Simulation summary

Compound, Space group, System, Theory, Remark, Result
zinc-blende GaAs, -, "interstitial nitrogen atom (Nᵢ), charge -1, Cs symmetry, local vibrational mode: the 3rd highest of 3, mostly of atoms other than the defect's N", r2SCAN, may lie within the host's longitudinal optical band, "harmonic wavenumber 301 cm-1; harmonic wavenumber (64-site cell, one k-point) 303 cm-1"
"inward F diffusion at the RuSi(110) surface (CsCl structure, Ru/Si termination)", -, "7 F adatoms per cell (9.6 per nm²), the least tightly bound one going from its lowest-energy adsorbed state to its lowest-energy absorbed state up to 2.15 Å deep, the rest staying on the surface", BEEF-vdW on rescaled rev-vdW-DF2 geometries, "not checked against measurements; metastable, as a structure with another adatom moved lies lower; the saddle leads to a state with a displaced host atom", overall barrier (without zero-point energy) 3.93 eV
B3-type Zn₀.₆₇Mg₀.₃₃O:Zr with cation-site occupancies of 4.17% Zr and 4.17% compensating vacancies, -, "fully relaxed, single Zn₂₈Mg₁₆Zr₂O₄₈ SQS", HSE06 on r2SCAN+rVV10 geometries, not checked against measurements, energy relative to the wurtzite phase 40.8 meV per formula unit
the gas-phase silylation CoCl2 + Si2H6 → Co(SiH3)Cl + SiH3Cl, -, -, ωB97M-V//ωB97X-D3(BJ), not checked against measurements, "activation enthalpy at 298 K (from separated reactants, quartet path) 79.3 kJ/mol"
clean (111) surface of bixbyite Y₂O₃, -, "reaction YCl3(CO)* + 3 H* (on O) → Y vacancy holding 3 H + YCl3(CO)(g) at a top Y atom (originally bonded to 5 O), lateral cell area of 1.94 nm²", r2SCAN+rVV10, not checked against measurements; a state may be metastable, desorption energy of the etch product 6.91 eV
the reaction Ru(Me-amd)2(CO)2* → Ru(Me-amd)(CO)2* + Me-amd* on Ru(0001), -, "Me-amd: N,N'-dimethylacetamidinate", harmonic transition-state theory on rev-vdW-DF2, this method missed its lab check on barriers; DFT didn't follow the whole path, log10 of the forward rate constant in s⁻¹ (200 °C) 10.3; log10 of the forward rate constant in s⁻¹ (300 °C) 10.9; log10 of the forward rate constant in s⁻¹ (400 °C) 11.4
F-terminated m-HfO₂(1̄11) (18.3 F nm⁻²), -, "surface Hf atom (bonded to 4 F and 4 O; 2.2 Å below the adsorbate-free surface's top heavy atom) beside intact adsorbed PH3, adsorbed at a surface density of 0.76 × 10¹⁴ per cm²", r2SCAN ΔSCF on r2SCAN+rVV10 geometries, "its lab check passed, but had no case like this; the surface is metastable, as it has a lower form; a bond of the surface opens; less sure for a transition metal in a compound", core-level Hf 4f7/2 binding-energy shift (relative to the substrate's own line) 1.01 eV; initial-state part of the Hf 4f7/2 shift (relative to the substrate's own line) 0.70 eV; final-state (screening) part of the Hf 4f7/2 shift (relative to the substrate's own line) 0.31 eV
the reaction CH3CCHC(CH3)O* → CH3C(O)CHCCH2* + H* on Al/Ru-terminated RuAl(110), -, -, optB88-vdW//rev-vdW-DF2, not checked against measurements, reaction energy (each species adsorbed separately) -0.23 eV
elementary step SiCl₂N(CH₃)₂* → SiClN(CH₃)₂* + Cl* on the Si-terminated (210) surface of HfSi (cell with b < c < a), -, -, optB88-vdW//rev-vdW-DF2, the same calculation in rev-vdW-DF2 missed its lab check, activation barrier from the adsorbed reactant 0.00 eV
outward H diffusion at Al₃Ti(110) (Al-terminated), -, "θ_H = 10.0 nm⁻² (7 atoms/cell), least-bound atom, IS: lowest minimum at depth 2.15–5 Å, FS: lowest subsurface minimum at depth ≤ 2.15 Å, rest of the adlayer still adsorbed", RPBE on rescaled rev-vdW-DF2 geometries, not checked against measurements, overall barrier (without zero-point energy) 0.92 eV
m-ZrO₂, -, "aluminum–chlorine defect pair (Al_Zr–Cl_O), charge +1, spin 1/2, on the O site with 3 Zr at a mean 2.09 Å, about C1 symmetry, nucleus: Al with 5 O at 1.81 to 2.04 Å and 1 Cl at 2.31 Å, part of the defect, 3.16 Å from the atom with the most spin", DD-PBE0 on HSE06 geometries, this charge is never the stable one; the isotropic part lacks core polarization, isotropic ²⁷Al hyperfine coupling a 1.02 MHz; axial ²⁷Al hyperfine coupling b (A∥ = a + 2b) 0.58 MHz
wurtzite AlN, P63mc, "W on Al's site, charge +2, 1 unpaired electron, no free-carrier scattering, 1e20 defects/cm³, averaged over directions", HSE06 (partly with r2SCAN force constants) + T-matrix and Boltzmann transport, "the same calculation in r2SCAN missed its lab check on dopants that give free carriers; leaves out scattering by the defect's spin or reorientation; from a small supercell, whose images affect the defect strongly; the force constants are rough", lattice thermal conductivity at 300 K (with only the defect's mass change) 121 W/(m K)
non-crystalline In-Ga oxide of metal composition In:Ga = 1:5, -, "O atom (bonded to 3 Ga; 2.53 Å from the defect) at an O vacancy holding one H (charge -1; as H on metal; the missing O was bonded to 3 Ga; nearest metals Ga at 1.4 Å, Ga at 1.9 Å, Ga at 2.0 Å, Ga at 3.2 Å and Ga at 3.5 Å)", LAK on r2SCAN geometries, "such values missed their lab check; a learned potential made the glass; metals trap two of the electrons, and in HSE06 such forms are almost never as stable as charge +1", quadrupole coupling C_Q of ¹⁷O 3.38 MHz
amorphous In-Zn oxide (In:Zn = 1:2), -, "In atom (bonded to 6 O; to 5 O without the defect; 2.88 Å from the defect) at interstitial H (charge +1; as a hydroxyl; nearest metals Zn at 2.5 Å, Zn at 2.5 Å, Zn at 2.7 Å, Zn at 2.7 Å and In at 2.8 Å)", r2SCAN, "such values missed their lab check, which had only other elements; a learned potential made the glass", quadrupole coupling C_Q of ¹¹⁵In 262 MHz; field-gradient asymmetry η 0.52
"SiO₂ (amorphous, ordinary density, from bond switching)", -, "reaction Si-O + HCl → Si-Cl + H-O of one molecule with one Si-O bond, attack on Si bonded to 4 O, cleaving one 1.63 Å bond to O that bridges 2 Si at 130°, site chosen for low product energy", r2SCAN+rVV10, not checked against measurements; the glass is a bond-switching model, energy of the molecule beside the bond before it reacts (relative to the free gas and the empty glass) -0.33 eV
an O vacancy with added F near the interface of amorphous Al2O3 on amorphous SiO2, -, 2.1 Å into the amorphous Al2O3 from interface 1, r2SCAN, one site in one model; a metastable level in HSE06; the glass itself may hold the carrier; the same calculation in HSE06 missed its lab check, transition level above valence band of amorphous Al2O3 (+1/0) 4.14 eV
polar orthorhombic (Pca21) HfO₂ with Al on 12.5% of the cation sites and compensating vacancies on 3.12% of the O sites, -, "-2% biaxial strain relative to the polar phase's (001) plane, lowest-energy orientation for this phase, one Hf₂₈Al₄O₆₂ SQS cell", HSE06 on r2SCAN+rVV10 geometries, not checked against measurements; a more distorted form of the stress-free polar phase is lower, energy relative to the polar Pca21 film -28.6 meV per formula unit
chd adsorbed on Ir(111) precovered with 3.1 acac per nm², -, "1.61 nm² cell, acac: acetylacetonate, chd: 1,3-cyclohexadiene", r2SCAN+rVV10//rev-vdW-DF2, the same calculation in rev-vdW-DF2 missed its lab check on clean surfaces; the layer has a lower arrangement that the search missed; the search may have missed a lower arrangement of the layer; the clean surface's cell may differ in width; it binds differently on the clean surface, change in adsorption energy from the clean surface (positive if weaker) 2.48 eV
cubic ordered Mg₀.₇₅Cd₀.₂₅Te, No. 215, "molybdenum atom occupying a cadmium lattice site (Mo_Cd), ordered compound, μ_i set to the pure elements", HSE06, a hybrid suits this metal reservoir poorly; not checked against measurements, formation energy with Fermi level in mid gap 2.99 eV; most stable charge with Fermi level in mid gap 0.00 e; formation energy with Fermi level at valence band top (charge +2) 1.39 eV; formation energy with Fermi level at valence band top (charge +1) 1.86 eV; formation energy with Fermi level at valence band top (charge 0) 2.99 eV; formation energy with Fermi level at valence band top (charge -1) 5.11 eV
pre-reactive complex for the protonolysis reaction Zn(C₂H₅)(NH₂) + NH₃ → Zn(NH₂)₂ + C₂H₆ in the gas phase, -, singlet state, r2SCAN-D4//ωB97X-D3(BJ), not checked against measurements, enthalpy at 298 K relative to the separated reactants -44.9 kJ/mol
substitutional As at the Ti site 0.4 Å below the Si/Ti-terminated TiSi(210) surface, -, cell axes ordered b < c < a, rev-vdW-DF2, -, height of As above the clean surface's top atoms -0.39 Å; displacement of As from the lattice site 0.57 Å; distance from As to the nearest Si 2.40 Å; distance from As to the nearest Ti 2.70 Å; Bader charge of As -0.53 e; largest displacement of a host atom 0.23 Å
an O vacancy near the interface of SiO2 on Si0.75Ge0.25(001) strained to Si, -, "0.4 Å into the amorphous SiO2 from interface 1, at a site bonded to 2 Si", HISS, one site in one model; one charge is only metastable; the same calculation in HSE06 missed its lab check, transition level above valence band of Si0.75Ge0.25 (+2/0) -1.27 eV; transition level above valence band of Si0.75Ge0.25 (+1/0) -2.60 eV
bare β-Mo2N(001), -, "ordered monolayer of the carboxylic acid C9H18O2 (R-COOH → RCOO* + ½ H2, R = octyl), 3.69 molecules per nm², 2 per cell", rev-vdW-DF2, this kind of calculation missed its lab check; r2SCAN+rVV10's magnetism here may be an artefact, "monolayer thickness (from the uncoated surface's top atom to the molecules', not counting H) 9.5 Å"
tetragonal HfSiO₄, No. 141, "tin atom occupying a hafnium lattice site (Sn_Hf), charge +1, spin 1/2, about C1 symmetry, nucleus: Sn with 7 O at 2.04 to 2.22 Å, part of the defect, 2.81 Å from the atom with the most spin", r2SCAN on HSE06 geometries, -, net spin on the atom (in its Voronoi cell) -0.002 electrons